Computed values

Calculations on LaPTe [P21/m] with r2SCAN+rVV10 yield an imaginary part of the interband dielectric function at 3 eV of 11 and an imaginary part of the interband dielectric function at 5 eV of 11.